Relaxed structures from a DFT study of the reaction NH3(g) + Cl* → NH2* + HCl(g) (exchange with a surface group; the molecule's H atom bonds to the surface group's Cl atom, and the rest of the molecule stays on the surface) at a surface In atom on otherwise H-covered InN(0001)

They can include metastable forms and reference structures, such as a clean host or a free molecule. Learned potentials proposed many of the starting structures, and made any amorphous part.

A slab (B3ClF9H17In48N48), relaxed in r2SCAN+rVV10 with the first 45 atoms held:
126
Lattice="12.2549 0 0 -6.1275 10.6131 0 0 0 30" pbc="T T F"
F 3.507 1.156 6
F 9.5 2.459 6
F -0.753 3.46 6
F -2.62 4.693 6
F 3.373 5.997 6
F 5.375 6.998 6
F 3.507 8.231 6
F -2.754 9.535 6
F -0.753 10.536 6
B 4.085 0 6.457
B -2.042 3.538 6.457
B 4.085 7.075 6.457
H 10.213 0 6.987
H 1.021 1.769 6.987
H 7.149 1.769 6.987
H 4.085 3.538 6.987
H 1.021 5.307 6.987
H 7.149 5.307 6.987
H -2.043 7.075 6.987
H -5.106 8.844 6.987
H 1.021 8.844 6.987
N 4.085 0 7.997
N 10.213 0 7.997
N 1.021 1.769 7.997
N 7.149 1.769 7.997
N -2.042 3.538 7.997
N 4.085 3.538 7.997
N 1.021 5.307 7.997
N 7.149 5.307 7.997
N -2.043 7.075 7.997
N 4.085 7.075 7.997
N -5.106 8.844 7.997
N 1.021 8.844 7.997
In 2.042 0 8.685
In 8.17 0 8.685
In -1.021 1.769 8.685
In 5.106 1.769 8.685
In 2.042 3.538 8.685
In 8.17 3.538 8.685
In -1.021 5.307 8.685
In 5.106 5.307 8.685
In -4.085 7.075 8.685
In 2.042 7.075 8.685
In -1.021 8.844 8.685
In 5.106 8.844 8.685
N 5.107 1.773 10.849
N 11.234 1.765 10.846
N 2.043 3.538 10.828
N 8.167 3.537 10.845
N -1.021 5.31 10.846
N 5.107 5.303 10.849
N -4.085 7.077 10.826
N 2.038 7.076 10.845
N -1.018 8.841 10.846
N 5.109 8.848 10.846
N -4.089 10.612 10.845
N 2.043 10.611 10.826
In 10.21 -0.001 11.548
In 1.021 1.769 11.545
In 7.152 1.766 11.543
In 1.021 5.307 11.545
In 7.153 5.309 11.543
In -2.045 7.077 11.548
In -2.042 3.538 11.556
In 4.081 3.538 11.555
In 4.084 7.078 11.553
In -5.106 8.842 11.551
In 1.022 8.846 11.551
In -2.044 10.611 11.553
N 1.023 1.774 13.69
N 7.161 1.757 13.689
N -2.043 3.538 13.738
N 4.072 3.538 13.71
N 1.023 5.302 13.69
N 7.162 5.319 13.688
N -2.054 7.079 13.693
N 4.083 7.08 13.735
N -5.101 8.837 13.697
N 1.027 8.852 13.697
N -2.045 10.609 13.736
N 4.074 10.61 13.693
In 2.01 0.001 14.402
In 11.246 1.738 14.396
In 5.131 1.784 14.378
In 2.023 3.538 14.441
In 8.136 3.537 14.396
In -1.009 5.337 14.396
In 5.131 5.292 14.379
In 2.01 7.074 14.403
In -1.004 8.816 14.401
In 5.123 8.873 14.401
In -4.083 7.078 14.457
In 2.045 10.61 14.458
N 2.007 0.008 16.572
N 11.249 1.735 16.561
N 5.144 1.784 16.554
N 2.015 3.538 16.57
N 8.129 3.537 16.564
N -1.006 5.34 16.561
N 5.145 5.291 16.553
N -4.083 7.08 16.576
N 2.007 7.067 16.572
N -1 8.813 16.569
N 5.128 8.875 16.569
N 2.044 10.609 16.576
In -2.043 3.538 16.896
In 4.085 7.078 16.918
In -2.043 10.609 16.917
In 4.065 3.538 17.232
In 10.19 0 17.411
In 7.173 1.748 17.422
In 1.024 1.785 17.428
In 1.024 5.29 17.428
In 7.173 5.328 17.422
In -2.065 7.075 17.41
In -5.092 8.825 17.413
In 1.036 8.864 17.413
H 0.938 1.737 19.148
H 7.193 1.764 19.146
H 0.934 5.34 19.148
H 7.194 5.312 19.146
H -2.018 7.085 19.137
H 1.016 8.82 19.14
H -5.112 8.87 19.14
H 4.11 10.606 19.138
Cl 4.08 3.546 19.6

A slab (B3ClF9H20In48N49), relaxed in r2SCAN+rVV10 with the first 45 atoms held:
130
Lattice="12.2549 0 0 -6.1275 10.6131 0 0 0 30" pbc="T T F"
F 3.507 1.156 6
F 9.5 2.459 6
F -0.753 3.46 6
F -2.62 4.693 6
F 3.373 5.997 6
F 5.375 6.998 6
F 3.507 8.231 6
F -2.754 9.535 6
F -0.753 10.536 6
B 4.085 0 6.457
B -2.042 3.538 6.457
B 4.085 7.075 6.457
H 10.213 0 6.987
H 1.021 1.769 6.987
H 7.149 1.769 6.987
H 4.085 3.538 6.987
H 1.021 5.307 6.987
H 7.149 5.307 6.987
H -2.043 7.075 6.987
H -5.106 8.844 6.987
H 1.021 8.844 6.987
N 4.085 0 7.997
N 10.213 0 7.997
N 1.021 1.769 7.997
N 7.149 1.769 7.997
N -2.042 3.538 7.997
N 4.085 3.538 7.997
N 1.021 5.307 7.997
N 7.149 5.307 7.997
N -2.043 7.075 7.997
N 4.085 7.075 7.997
N -5.106 8.844 7.997
N 1.021 8.844 7.997
In 2.042 0 8.685
In 8.17 0 8.685
In -1.021 1.769 8.685
In 5.106 1.769 8.685
In 2.042 3.538 8.685
In 8.17 3.538 8.685
In -1.021 5.307 8.685
In 5.106 5.307 8.685
In -4.085 7.075 8.685
In 2.042 7.075 8.685
In -1.021 8.844 8.685
In 5.106 8.844 8.685
N -1.02 1.766 10.848
N 5.108 1.777 10.844
N 2.044 3.537 10.83
N 8.168 3.537 10.847
N -1.021 5.31 10.848
N -4.085 7.077 10.827
N 2.039 7.076 10.847
N -1.017 8.838 10.84
N 5.109 8.846 10.848
N -4.093 10.612 10.84
N 2.042 10.611 10.827
N 5.106 5.303 10.851
In 10.21 -0.001 11.546
In 1.023 1.767 11.547
In 7.149 1.766 11.546
In 1.021 5.306 11.545
In 7.152 5.309 11.543
In -2.044 7.078 11.55
In -2.043 10.611 11.535
In -2.042 3.538 11.559
In 4.083 3.535 11.559
In 4.084 7.078 11.557
In -5.104 8.844 11.552
In 1.02 8.846 11.552
N 1.028 1.77 13.692
N 7.154 1.755 13.691
N -2.044 3.538 13.747
N 4.074 3.53 13.715
N 1.022 5.303 13.693
N 7.159 5.316 13.691
N -2.053 7.084 13.694
N 4.083 7.08 13.747
N -5.094 8.841 13.698
N 1.019 8.854 13.698
N -2.044 10.609 13.695
N 4.077 10.61 13.693
In 2.039 0.002 14.412
In -1.002 1.737 14.391
In 5.118 1.757 14.393
In 2.023 3.537 14.435
In 8.131 3.532 14.394
In -1.011 5.344 14.393
In 5.129 5.285 14.378
In -4.082 7.078 14.449
In 2.003 7.08 14.399
In -1.02 8.839 14.411
In 5.132 8.876 14.397
In 2.044 10.61 14.447
N 5.135 1.767 16.546
N 2.025 0.008 16.555
N 11.25 1.735 16.563
N 2.014 3.542 16.571
N 8.127 3.536 16.568
N -1.006 5.341 16.566
N 5.139 5.289 16.564
N 2.004 7.073 16.576
N 8.169 7.072 16.572
N -1.011 8.826 16.554
N 5.133 8.876 16.573
N 2.051 10.608 16.569
In 10.211 3.537 16.886
In 4.083 7.083 16.903
In -2.044 10.605 17.128
In 4.071 3.521 17.2
In 10.189 0.001 17.405
In 7.159 1.744 17.394
In 1.031 1.768 17.397
In 1.024 5.291 17.422
In 7.174 5.328 17.417
In -2.058 7.09 17.384
In -5.079 8.839 17.379
In 1.016 8.868 17.38
H 1.001 1.7 19.129
H 7.143 1.709 19.127
H 0.958 5.344 19.148
H 7.175 5.307 19.146
H -2.031 7.153 19.121
H -5.015 8.908 19.119
H 0.933 8.885 19.12
H 4.114 10.601 19.136
N 4.071 0.049 19.395
Cl 4.08 3.411 19.607
H 4.124 1.026 19.704
H -1.27 10.154 19.792
H -2.913 10.258 19.768

A slab (B3F9H19In48N49), relaxed in r2SCAN+rVV10 with the first 45 atoms held:
128
Lattice="12.2549 0 0 -6.1275 10.6131 0 0 0 30" pbc="T T F"
F 3.507 1.156 6
F 9.5 2.459 6
F -0.753 3.46 6
F -2.62 4.693 6
F 3.373 5.997 6
F 5.375 6.998 6
F 3.507 8.231 6
F -2.754 9.535 6
F -0.753 10.536 6
B 4.085 0 6.457
B -2.042 3.538 6.457
B 4.085 7.075 6.457
H 10.213 0 6.987
H 1.021 1.769 6.987
H 7.149 1.769 6.987
H 4.085 3.538 6.987
H 1.021 5.307 6.987
H 7.149 5.307 6.987
H -2.043 7.075 6.987
H -5.106 8.844 6.987
H 1.021 8.844 6.987
N 4.085 0 7.997
N 10.213 0 7.997
N 1.021 1.769 7.997
N 7.149 1.769 7.997
N -2.042 3.538 7.997
N 4.085 3.538 7.997
N 1.021 5.307 7.997
N 7.149 5.307 7.997
N -2.043 7.075 7.997
N 4.085 7.075 7.997
N -5.106 8.844 7.997
N 1.021 8.844 7.997
In 2.042 0 8.685
In 8.17 0 8.685
In -1.021 1.769 8.685
In 5.106 1.769 8.685
In 2.042 3.538 8.685
In 8.17 3.538 8.685
In -1.021 5.307 8.685
In 5.106 5.307 8.685
In -4.085 7.075 8.685
In 2.042 7.075 8.685
In -1.021 8.844 8.685
In 5.106 8.844 8.685
N 5.11 1.774 10.845
N 11.231 1.766 10.849
N 2.036 3.537 10.826
N 8.171 3.553 10.843
N 5.108 5.308 10.847
N -4.081 7.076 10.834
N -1.018 8.831 10.836
N -4.1 10.609 10.836
N 2.045 10.596 10.822
N -1.021 5.321 10.851
N 2.041 7.08 10.855
N 5.112 8.838 10.851
In 1.022 1.764 11.547
In 7.169 1.766 11.512
In 4.079 3.544 11.538
In 1.021 5.308 11.547
In -2.05 10.599 11.519
In 4.085 10.605 11.542
In -2.038 3.546 11.555
In 7.146 5.316 11.557
In -2.044 7.086 11.574
In 4.085 7.073 11.572
In -5.103 8.842 11.562
In 1.009 8.844 11.566
N 7.201 1.754 13.644
N 1.026 1.764 13.693
N 4.065 3.535 13.685
N -2.034 3.554 13.742
N 1.026 5.302 13.696
N 7.137 5.32 13.713
N -2.05 7.104 13.729
N -5.09 8.839 13.71
N 0.991 8.855 13.718
N -2.058 10.595 13.672
N 4.08 10.595 13.688
N 4.085 7.063 13.77
In 5.142 1.751 14.269
In 2.042 0.002 14.43
In 11.244 1.735 14.372
In 2.026 3.53 14.428
In 8.139 3.537 14.378
In 5.11 5.254 14.425
In -1.002 5.357 14.401
In 1.997 7.085 14.402
In 5.135 8.867 14.406
In 2.048 10.604 14.438
In -4.087 7.076 14.472
In -1.04 8.871 14.485
N 5.232 1.766 16.362
N 11.22 1.732 16.537
N 2.019 0.016 16.576
N 2.017 3.521 16.569
N 8.154 3.558 16.55
N -0.987 5.367 16.58
N 1.989 7.086 16.574
N 8.158 7.062 16.6
N 5.132 8.851 16.579
N 2.064 10.593 16.562
N 5.082 5.216 16.651
N -1.059 8.91 16.656
In -2.025 3.558 16.877
In 4.069 7.063 16.912
In 4.076 0.15 17.206
In 4.063 3.356 17.198
In 7.183 1.749 17.305
In 0.984 1.762 17.378
In 1.043 5.292 17.407
In 7.166 5.312 17.424
In -2.067 7.112 17.426
In -5.077 8.843 17.404
In 1.008 8.883 17.414
In 4.064 10.599 17.399
N 3.906 1.76 18.816
H 7.012 1.803 19.042
H 10.247 0.007 19.13
H 0.867 1.814 19.112
H 1.117 5.275 19.141
H 1.05 8.845 19.147
H -5.089 8.883 19.139
H 7.09 5.224 19.155
H -2.035 7.03 19.158
H 4.75 1.763 19.387
H 3.116 1.756 19.458
